[DFT (PBE)] InGa5P5As (P3m1), +2% uniaxial strain along [0001], other dimensions held: energy relative to the unstrained cell = 4.029 meV/atom, uniaxial stress, positive in tension = 2.857 GPa
[EAM (force field)] orthorhombic Fe₂PtNi (Cmmm, no. 65): lowest optical phonon at the zone centre (negative if imaginary) = 89.66 cm⁻¹